DFT results

RuWO5 [Pmma], neutral O vacancy (next to 2 Ru), 28-atom cell, from the pure elements by GGA-PBEsol -> defect formation energy 3.60 eV
Sc₃PdGa₂, film, in (101) orientation,, about 9 Å thick ({310} on the underlying cubic axes), with In for the outermost Ga by r²SCAN -> work function 3.48 eV
TaNbC₂ [P1̄], neutral interstitial H, 32-atom cell, from the pure elements by r²SCAN+SOC (remark: doubtful: it includes the strain energy of another functional's geometry) -> defect formation energy 1.88 eV
Sc₂S₂BrI [Pmm2], freestanding sheet, 1 layer by HSE06+BSE -> binding energy of the lowest direct exciton 0.808 eV, energy of the lowest bright exciton 2.108 eV
MgAsTe₂Br [C2/m] by GGA-PBEsol (remark: doubtful) -> hole mass (harmonic mean over directions) 0.359 m_e
Y2PdAg [P4/mmm], (110) surface, 5.0 Å film by r²SCAN -> surface energy 1.01 J/m²
Hg₃ZrSe₂Br₆ [P2₁/c], (001) facet, 20.3 Å film by HSE -> surface energy 0.18 J/m²
Te₂SeSO₈ [Cm] by MS2 -> hole mass (harmonic mean over directions) 3.502 m_e
WMo₂AlN₄ [P3m1], (112̄0) facet, 4.4 Å film by HSE (remark: doubtful: a missing or small moment may come from starting with too little spin, or none) -> computed band gap 0.00 eV
Pb₄CdSTe₄ [R3̄m], (112̄0) facet, 8.8 Å film by LDA (remark: doubtful: it includes the strain energy of another functional's geometry) -> surface energy 0.45 J/m²
Y₂Ni₂Cu₃ [C2/m], (100) facet, 4.4 Å film by r²SCAN+rVV10 -> work function 3.06 eV
Al₇P₃As₄ [P1], neutral Al vacancy (site 6 of 7), 28-atom cell by revTPSS (remark: doubtful) -> net spin moment of the cell 0.246 μB, largest spin moment on one atom 0.249 μB
Nb3VGa2C2 [P3m1], (11-20) surface, 6.1 Å film by r²SCAN -> mean distance to the nearest neighbour 2.197 Å, distance between the film's outermost nuclei 4.679 Å, shortest distance between two atoms 1.927 Å
Cd₂ZnS₃ [Cm] by r²SCAN -> lattice constant a 14.98 Å, lattice constant b 4.023 Å, lattice constant c 9.650 Å
Ga₈PAs₇ [Cm], substitutional Si on the Ga site (site 2 of 8), 1 in 16 by rev-vdW-DF2 -> computed widest gap near the Fermi level 0.312 eV, computed gap between filled and empty levels 0.000 eV
quadruple perovskite LaRu₄Cu₃O₁₂, substitutional P on the O site, 1 in 24 by r²SCAN -> density of states within about 0.4 eV of the Fermi level 0.679 states/eV per atom
BaSbAs₂ [C2/m], neutral interstitial H, 32-atom cell by HSE -> density of states within about 0.4 eV of the Fermi level 0.213 states/eV per atom
Na3LiH4Se4 [P2] by GGA-PBEsol -> volume 22.5 Å³ per atom
ilmenite-type ZnTiO₃ by DD-RSH-CAM -> computed widest gap near the Fermi level 6.192 eV, computed gap between filled and empty levels 6.192 eV [experimental value: band gap = 3.06 eV]
RhPd [P3m1] by GGA-PBEsol -> density of states within about 0.2 eV of the Fermi level 1.708 states/eV per atom, mean Fermi velocity 2.780 10⁵ m/s
La6CoSn2 [P-62m] by optB88-vdW (remark: doubtful: it includes the strain energy of another functional's geometry) -> energy of formation -0.46 eV per atom
ZnSnP₂O₈ [C2/m] by r²SCAN -> lattice constant a 7.930 Å, lattice constant b 5.290 Å, lattice constant c 6.650 Å, density 4.460 g/cm³, mean distance to the nearest neighbour 1.600 Å, mean distance from Zn to its 6 nearest neighbours 2.163 Å
Sr2HFCl2 [P-4m2], neutral Sr vacancy, 24-atom cell by WC -> net spin moment of the cell 2 μB
Bi2Te3-type In2Te3 [R-3m] by r²SCAN+D3(BJ) -> lattice constant a 4.267 Å, lattice constant c 29.35 Å [experimental value: a = 4.27, c = 29.65 Å (tetradymite type, high-pressure phase)]
Au₃Ag₂In [P2/m], (001) facet, 12.8 Å film by TM (remark: doubtful: the k-mesh, or the interpolation on it, may be too coarse) -> work function 4.42 eV
Sc₂HfPd₃Ge₃ [Amm2], (010) facet, 11.6 Å film by rev-vdW-DF2 -> density of states within about 0.2 eV of the Fermi level 0.532 states/eV per atom
GaGe₂Bi, film, in (110) orientation,, about 8 Å thick, with Sn for the outermost Bi by HSEsol+SOC -> work function 4.38 eV
Y₃Sc₄InN₈ [P4̄m2], neutral Sc vacancy (site 1 of 3), 32-atom cell by GGA-PBEsol (remark: doubtful: the moment doesn't fit the electron count, so bands are partly filled on this k-mesh) -> net spin moment of the cell 0.688 μB, largest spin moment on one atom 0.094 μB
VNb₂TaC₄ [R3̄m], substitutional Ge on the C site (next to 3 Nb and 3 Ta), 1 in 16 by HLE17 -> density of states within about 0.4 eV of the Fermi level 0.482 states/eV per atom
MnSnSe₄ [P2/m], freestanding sheet, 1 layer by LDA -> density of states within about 0.2 eV of the Fermi level 0.292 states/eV per atom, spin polarisation near the Fermi level -9.35 %, largest spin moment on one atom 2.885 μB
Ir₄Pt₄CuNi₅ [P1̄] by GGA-PBEsol -> computed band gap 0.00 eV
WMo₂S₆, freestanding sheet by GGA-PBEsol -> ionization potential 5.89 eV